First-principles data

DD-RSH-CAM run on cobaltic chloride (space group R-3) finished: threshold energy for strong absorption (10 per micrometer) = 4.665 eV, optical reflectivity at a wavelength of 589 nm = 13.42 %, index of refraction at 589 nm = 2.156, k at 589 nm = 0.000, index of refraction at 193 nm = 2.160, k at 193 nm = 1.555
HSE06 hybrid DFT run on Mg2ZrTiO6 (space group R3), +3% biaxial strain in the (11-20) plane, other dimensions held finished: threshold energy for strong absorption (10 per micrometer) = 5.336 eV, optical reflectivity at a wavelength of 589 nm = 11.64 %, index of refraction at 589 nm = 2.036, k at 589 nm = 0.000, index of refraction at 193 nm = 2.190, k at 193 nm = 0.733
rev-vdW-DF2 run on HfOI2 (space group R3m), under an applied pressure of 0.5 GPa finished: threshold energy for strong absorption (10 per micrometer) = 2.563 eV, optical reflectivity at a wavelength of 589 nm = 28.56 %, index of refraction at 589 nm = 3.290, k at 589 nm = 0.135, index of refraction at 193 nm = 1.925, k at 193 nm = 1.615
r2SCAN meta-GGA run on CoNaRb2H6 (space group P-3m1), applied [0001]–[1-100] shear of +2.4% finished: threshold energy for strong absorption (10 per micrometer) = 4.310 eV, optical reflectivity at a wavelength of 589 nm = 8.333 %, index of refraction at 589 nm = 1.812, k at 589 nm = 0.000, index of refraction at 193 nm = 1.229, k at 193 nm = 0.605
r2SCAN+D3(BJ) run on PtZr2S6 (space group P-31m), under biaxial strain of +2% in the (0001) plane finished: threshold energy for strong absorption (10 per micrometer) = 1.780 eV, optical reflectivity at a wavelength of 589 nm = 41.14 %, index of refraction at 589 nm = 3.920, k at 589 nm = 1.560, index of refraction at 193 nm = 1.742, k at 193 nm = 1.631
EV93 run on MoLa2O6 (space group I-42m) finished: threshold energy for strong absorption (10 per micrometer) = 4.207 eV, optical reflectivity at a wavelength of 589 nm = 14.06 %, index of refraction at 589 nm = 2.200, k at 589 nm = 0.000, index of refraction at 193 nm = 2.062, k at 193 nm = 0.821
HSE06 hybrid DFT run on AgSr2O2I (space group R-3m) finished: threshold energy for strong absorption (10 per micrometer) = 4.083 eV, optical reflectivity at a wavelength of 589 nm = 11.60 %, index of refraction at 589 nm = 2.033, k at 589 nm = 0.000, index of refraction at 193 nm = 2.232, k at 193 nm = 0.546
r2SCAN+rVV10 run on Ga7P2As3Sb2 (space group Cm), at 2 GPa finished: threshold energy for strong absorption (10 per micrometer) = 2.206 eV, optical reflectivity at a wavelength of 589 nm = 37.71 %, index of refraction at 589 nm = 4.150, k at 589 nm = 0.358, index of refraction at 193 nm = 1.240, k at 193 nm = 2.730